Calculated properties

hydroxyl-terminated monoclinic HfO2(-111) with 2.3 terminal and 2.3 bridged OH per nm², band of the Hf-O stretch of OH bonded to Hf (one mode per cell) at the reacting site before the step O-H* + TiCl4 → O-TiCl3* + HCl, 1.3 nm² cell / GGA-PBEsol (remark: not checked against measurements; less sure, as it couples to atoms that were held) / IR intensity per cell from the dynamic dipole normal to the surface 23 km/mol
anatase titanium dioxide, (N_O + Y_Ti) complex, in its lowest form at each charge / HSE (remark: the pair may not be bound; not checked against measurements) / relaxation volume in charge state -2 with the Fermi level at the valence band maximum 18.8 Å3 / trace of the relaxation volume tensor for q = -2, EF at the CBM 19.2 Å3 / dΔE_f/dε for (001) in-plane biaxial strain (positive in tension), q = -2, εF = 0 at the VBM -272 meV/% / rate of change of the formation energy with uniaxial-stress tensile strain along [100], q = -2, Fermi energy at the valence band edge, lowest value over orientations -125 meV/% / max. dE_f/dε over orientations (uniaxial stress ∥ [100], tensile ε > 0, q = -2, EF = E_VBM) -90 meV/%
gaseous AlH(NEt2), name: (diethylamido)hydridoaluminium / G0W0@ωB97X-D3(BJ)//ωB97X-D3(BJ) (remark: not checked against measurements) / vertical ionization energy from occupied level 1 (counted from the HOMO, degenerate levels as one) 7.6 eV / vertical ionization energy from occupied level 2 (counted from the HOMO, degenerate levels as one) 8.6 eV / vertical ionization energy from occupied level 3 (counted from the HOMO, degenerate levels as one) 11.1 eV / vertical ionization energy from occupied level 4 (counted from the HOMO, degenerate levels as one) 11.5 eV / vertical ionization energy from occupied level 5 (counted from the HOMO, degenerate levels as one) 12.1 eV / vertical ionization energy from occupied level 6 (counted from the HOMO, degenerate levels as one) 12.6 eV
α-alumina, Pt_Al, charge 0, spin 1/2, about C1 symmetry, nucleus: Al with 6 O at 1.84 to 1.99 Å, 2.81 Å from the atom with the most spin / PBEsol on HSE06 geometries / e²qQ/h of ²⁷Al 1.66 MHz / Voronoi spin population of the atom -0.001 electrons
uncovered (111) face of rhodium, band of the antisymmetric C-H stretch of CH3 bonded to three Rh (2 modes per cell) at the reacting site after the step InMe3 → InMe2* + Me*, 1.0 nm² cell / GGA-PBEsol (remark: not checked against measurements; the product may have lower forms) / IR intensity per cell from the dynamic dipole normal to the surface 0.0 km/mol
α-quartz SiO2 in P3221, Ga on Si's site next to interstitial Na, charge +1, spin 1/2, about C1 symmetry, nucleus: Si with 4 O at 1.60 to 1.62 Å, 3.68 Å from the atom with the most spin / r2SCAN on HSE06 geometries (remark: HSE06, which gave the structure, may spread the hole too far; the isotropic part lacks core polarization) / isotropic HFCC of ²⁹Si 5.97 MHz / ²⁹Si anisotropic hyperfine parameter b (with A∥ = a + 2b) -0.28 MHz
iridium in Fm-3m, argon atoms randomly occupying iridium lattice sites, 2.9 per 100 lattice sites, atoms at rest, averaged over directions / r2SCAN + Kubo-Greenwood on PBEsol geometries / residual resistivity ρ0 15.7 uOhm cm / residual electrical resistivity normalized by defect concentration 5.4 μΩ cm per % of sites
H2O2-induced oxidation in water of the Si–Ge linkage in a SiH2(GeH3)–GeH3 cluster representing SiGe, 2 further explicit waters, etchant at 1 mol/L, multistep oxidation / r2SCAN-D4/SMD//B3LYP-D4 (remark: this method missed its lab check) / ΔGRC relative to isolated reactants (T = 25 °C) 26.2 kJ mol⁻¹ / G(TS1) − ΣG(isolated reactants) at 25 °C (Si–O bond formation and 2 H transfers) 98.9 kJ mol⁻¹ / ΔGIM relative to the sum of the isolated reactants (adduct intermediate, T = 25 °C) 101.8 kJ mol⁻¹ / G(TS2) − G(separated reactants) at 25 °C (TS2: Ge–O formation, Si–Ge and O–O cleavage, H transfer) 88.3 kJ mol⁻¹ / ΔG of the product complex vs. separated reactants (25 °C) -390.5 kJ mol⁻¹